Calculated properties

Co$_2$Nb$_3$TaSi$_4$ (C2, no. 5) / PET-OMat-S (machine-learned potential) / volume: 14.3 Å³/atom